Simulation summary

DFT-r2SCAN gives Ca6Si2ON (#225) a mean atoms-in-molecules (AIM) charge on Ca of 1.37 e, a mean atoms-in-molecules (AIM) charge on Si of -2.31 e, a mean atoms-in-molecules (AIM) charge on O of -1.56 e and a mean atoms-in-molecules (AIM) charge on N of -2.02 e.
DFT-r2SCAN gives Co2MoSi (#123) a mean atoms-in-molecules (AIM) charge on Co of -0.54 e, a mean atoms-in-molecules (AIM) charge on Mo of 0.49 e and a mean atoms-in-molecules (AIM) charge on Si of 0.59 e.
DFT-r2SCAN gives La2CuAl3 (#69) a PDOS(EF) of lanthanum 5d orbitals per eV per atom of La of 1.34, a PDOS(EF) of lanthanum 4f orbitals per eV per atom of La of 0.075, a PDOS(EF) of copper 3d orbitals per eV per atom of Cu of 0.16 and a PDOS(EF) of aluminum 3p orbitals per eV per atom of Al of 0.54.
r²SCAN+U predicts that K2LaPuO4 (#10) has a mean atoms-in-molecules (AIM) charge on K of 0.81 e, a mean atoms-in-molecules (AIM) charge on La of 2.03 e, a mean atoms-in-molecules (AIM) charge on Pu of 2.01 e and a mean atoms-in-molecules (AIM) charge on O of -1.41 e.
DFT-r2SCAN predicts that Sc3NiAl5 (#189) has a Sc 3d electron count per atom (filled states) of 1.9, a barycentre of the filled part of the Sc 3d band referenced to the Fermi energy of -1.71 eV, a Ni 3d electron count per atom (filled states) of 8.9, a barycentre of the filled part of the Ni 3d band referenced to the Fermi energy of -2.18 eV, an Al 3p electron count per atom (filled states) of 2.5 and a barycentre of the filled part of the Al 3p band referenced to the Fermi energy of -2.93 eV.
DFT-r2SCAN gives Ba3In2PaO9 (#164) a mean atoms-in-molecules (AIM) charge on Ba of 1.60 e, a mean atoms-in-molecules (AIM) charge on In of 1.97 e, a mean atoms-in-molecules (AIM) charge on Pa of 2.89 e and a mean atoms-in-molecules (AIM) charge on O of -1.29 e.
DFT-r2SCAN gives Mo3Rh2N (#213) a Drude plasma energy ħΩ_p of 2.10 eV, a √⟨v_F²⟩ of 1.56 ×10⁵ m/s and a ρ0λ product of 18.9 ×10⁻¹⁶ Ω m².
r²SCAN+rVV10 predicts that CsCrP2Se6S (#5) has a hole effective mass along [101] of 1.5 m_e, a hole mass along an axis tilted 17° from [10−1] of 5.5 m_e and a hole mass along the b-axis of 11 m_e.
DFT-r2SCAN predicts that SrAgAu2Al2 (#164) has a mean atoms-in-molecules (AIM) charge on Sr of 1.45 e, a mean atoms-in-molecules (AIM) charge on Ag of -0.33 e, a mean atoms-in-molecules (AIM) charge on Au of -2.11 e and a mean atoms-in-molecules (AIM) charge on Al of 1.55 e.
r²SCAN+U gives SrNiIrO6 (#149) a net spin moment of 0.0 μB per atom.
DFT-r2SCAN predicts that CuZn8 (#139) has a g(EF) of 0.29 per eV per atom.
r²SCAN+rVV10 predicts that ordered Mg0.25Hg0.75Se (#215) has an electron effective mass for density of states calculations of 0.040 m_e, an effective DOS Nc (T = 300 K) of 2e+17 cm⁻³, a spacing of the two lowest CBs of 2.48 eV, an effective mass of holes of 0.80 m_e, an effective hole mass for density of states calculations of 2.3 m_e and a valence band effective density of states Nv at 300 K of 9e+19 cm⁻³.
r²SCAN shifted to the HSE06 gap predicts that AlCm3S6 (#36) has a refractive index along the a axis at 589 nm of 2.61, a nb(589 nm) of 2.54 and a refractive index nc at 589 nm of 2.59.
r²SCAN+U shifted to the HSE06 gap predicts that MgCr2O6 (#38) has a zero-frequency electronic refractive index of 1.94, a high-frequency dielectric constant of 3.77, a RI at 589 nm of 2.01, a birefringence in the long-wavelength limit of 0.247, a birefringence at 589 nm of 0.273 and a V-number of 19.
DFT-r2SCAN gives BaSrIn (I4mm) a mean Ba Bader volume of 40.8 Å3, a mean Sr Bader volume of 33.0 Å3 and a mean In Bader volume of 59.5 Å3.
r²SCAN+rVV10 gives C2H8Co3O10S2 (#14) a stiffness matrix element C46 of -2.3 GPa.